CHCHC + O → CCHC + OH reaction with all species adsorbed on Rh(111) / optB88-vdW//rev-vdW-DF2 (remark: the same calculation in rev-vdW-DF2 missed its lab check) / activation barrier with respect to the separately adsorbed reactants: 1.58 eV
reaction RuF* + H* → Ru* + HF* on Ru/Si-terminated CsCl-type RuSi(110) / rev-vdW-DF2 (remark: this method missed its lab check; the saddle is only one stage's, and another may be higher; DFT didn't follow the whole path) / activation barrier with respect to the separately adsorbed reactants: 1.03 eV